Computed values

CaC2-type BaO$_{2}$, Lu$_{Ba}$, 1 in every 8 substituted | DFT-PBEsol | ΔE$_{sub}$ -0.84 eV
MgHg$_{4}$Te$_{5}$ (space group F222), In$_{Hg}$ (site 1 of 2), 1 in every 12 substituted | DFT-PBEsol | ΔE$_{sub}$ 0.15 eV
phenacite-type Ge$_{3}$N$_{4}$, S$_{N}$ (site 1 of 2), 1 in every 16 substituted | PET-OMat-S (machine-learned potential) | ΔE$_{sub}$ 1.67 eV
GeSi$_{2}$ (space group P3m1), B$_{Si}$ (next to 4 Si), 1 in every 36 substituted | r²SCAN+rVV10 (remark: doubtful) | ΔE$_{sub}$ 0.75 eV
BP (space group I-4m2), Si$_{B}$, +1.5% biaxial strain in the (001) plane, 1/16 doping | DFT (r2SCAN) | ΔE$_{sub}$ 2.23 eV
Pt$_{2}$Si$_{3}$ (space group P6$_{3}$/mmc), Pd$_{Pt}$, 1 in every 12 substituted | DFT (r2SCAN) | ΔE$_{sub}$ 0.68 eV
FeNiAs4 (space group R-3m), P substituting for As (4-fold site), 1 in 16 | DFT-PBEsol | ΔE$_{sub}$ -0.04 eV
CsAlO$_{2}$ (space group I4$_{1}$/amd), Ge$_{Al}$, -1% biaxial strain in the (001) plane, 1/8 doping | DFT (LDA) (remark: doubtful: it includes the strain energy of another functional's geometry) | ΔE$_{sub}$ 6.05 eV